Calculations on C on Si's site next to N on C's site in 3C-SiC [F-43m] (3C polytype, charge 0, spin 1/2, about C3v symmetry) with HSE06 yield a total spin population on the C atoms of 0.59 electrons, a total spin population on the N atoms of 0.02 electrons and a total spin population on the Si atoms of 0.40 electrons. Calculations on a C–Y defect pair (C$_{\mathrm{O}}$–Y$_{\mathrm{Hf}}$) in monoclinic HfO$_2$ (charge +2, spin 1/2, on the O site with 3 Hf at a mean 2.08 Å, about C1 symmetry) with DD-PBE0 on HSE06 geometries yield a total spin population on the C atoms of 0.54 electrons, a total spin population on the Hf atoms of 0.17 electrons, a total spin population on the O atoms of 0.29 electrons and a total spin population on the Y atoms of 0.00 electrons. Calculations on a N–N defect pair (N$_{\mathrm{C}}$–N$_{\mathrm{C}}$) in C [Fd$\bar{3}$m, cubic] (charge +1, spin 1/2, about D3d symmetry) with DD-PBE0 on HSE06 geometries yield a total spin population on the C atoms of 0.16 electrons and a total spin population on the N atoms of 0.84 electrons.